GGA-PBEsol predicts that FeB-type HfSi (remark: without LO-TO splitting) has a highest zone-center phonon of 411 cm⁻¹.
r²SCAN gives cubic Cu3AsSe4 (No. 215) (remark: without LO-TO splitting) a highest zone-center phonon of 217 cm⁻¹.
PET-OMat-S (machine-learned potential) gives Li2HfBr2I4 (C2/m) (remark: without LO-TO splitting) a highest zone-center phonon of 285 cm⁻¹.
HSE predicts that rhombohedral ordered Cd0.25Zn0.75Se0.75Te0.25 (No. 160) (remark: without LO-TO splitting) has a highest zone-center phonon of 195 cm⁻¹.
PET-OMat-S (machine-learned potential) predicts that rhombohedral In7P2As2Sb3 (No. 160) (+1.2% uniaxial strain along [0001]) (remark: without LO-TO splitting) has a highest zone-center phonon of 280 cm⁻¹.
HSE gives triclinic In2Si2S3O3 (No. 1) (+2% uniaxial strain along [001]) (remark: without LO-TO splitting) a highest zone-center phonon of 880 cm⁻¹.
HSE gives ZrRuFeGe (F-43m) (remark: without LO-TO splitting) a highest zone-center phonon of 258 cm⁻¹.
SevenNet-0 (machine-learned potential) gives ScPdNi4 (F-43m) (+3% uniaxial strain along [110], other dimensions held) (remark: without LO-TO splitting) a highest zone-center phonon of 318 cm⁻¹.
HSEsol gives MgCdPt2In2 (P-4m2) (remark: without LO-TO splitting) a highest zone-center phonon of 249 cm⁻¹.
GGA-PBEsol predicts that chalcopyrite ZnSiN2 (+2% biaxial strain in the (110) plane) (remark: without LO-TO splitting) has a highest zone-center phonon of 847 cm⁻¹.
HSE12 gives tetragonal barium magnesium gallium silicide BaMg4Ga2Si (No. 123) (remark: without LO-TO splitting) a highest zone-center phonon of 287 cm⁻¹.
PET-OMat-S (machine-learned potential) gives orthorhombic TaIr intermetallic (No. 62) (remark: without LO-TO splitting) a highest zone-center phonon of 190 cm⁻¹.
PET-OMat-S (machine-learned potential) gives Be2Zn3S3Se2 (R3m) (remark: without LO-TO splitting) a highest zone-center phonon of 582 cm⁻¹.
r²SCAN gives trigonal ordered Mg0.5Hg0.5Se0.75Te0.25 (No. 156) (+2% biaxial strain in the (0001) plane) (remark: without LO-TO splitting) a highest zone-center phonon of 299 cm⁻¹.
GGA-PBEsol predicts that hexagonal NbZrSiC (No. 186) (remark: without LO-TO splitting) has a highest zone-center phonon of 607 cm⁻¹.
r²SCAN predicts that trigonal TaCsTeO6 (No. 149) (remark: without LO-TO splitting) has a highest zone-center phonon of 740 cm⁻¹.